Computed values

r²SCAN ΔSCF on HSE06 geometries gives a Si atom (bonded to 4 O at 1.61 to 1.63 Å; bonded to the added O; 5.7 Å into the amorphous SiO2 from the other interface) at a Si dangling bond (backed by three O) with added OH (charge 0; 5.4 Å into the amorphous SiO2 from the interface) in a stack of nitrogen-containing SiO₂ on the (001) surface of silicon (remark: atoms' shifts narrowly missed their lab check; one small model of the interface; the frozen core made Si's shifts 12% too large in test molecules; includes this model's interface dipole) a Si 2p core-level shift relative to the mean binding energy inside defect-free Si of 4.01 eV.

PBEsol ΔSCF on HSE06 geometries predicts that a Si atom (bonded to 1 N at 1.76 Å, 1 O at 1.79 Å and 2 C at 1.80 to 1.82 Å; bonded to the added N; 0.9 Å into the 4H-SiC from the interface) at N on C's site with added H (charge +2; 0.5 Å into the 4H-SiC from the interface) in a stack of SiO₂/4H-SiC(112̄0) (remark: atoms' shifts narrowly missed their lab check; one small model of the interface; the frozen core made Si's shifts 12% too large in test molecules) has a defect-induced shift in the Si 2p binding energy of the same atom of 2.29 eV, an initial-state term of ΔEB(Si 2p) relative to the same atom in the defect-free model of 2.30 eV and a core-hole screening contribution to the Si 2p shift with respect to the same atom in the absence of the defect of -0.01 eV.